DFT results

- a free-standing (010) film of 6 cation layers cut from polar orthorhombic (Pca21) ZrO2, polar axis c, with 2 × (O added as a peroxide) on each face per 27 Å² cell: r2SCAN+rVV10 (remark: not checked against measurements) surface stress component parallel to the 5.08 Å lattice vector (positive = tensile) -1.78 N/m, surface stress f⊥ (perpendicular to the 5.08 Å cell edge, positive for tension) -0.02 N/m, surface shear stress magnitude along the 5.08 Å cell vector 1.19 N/m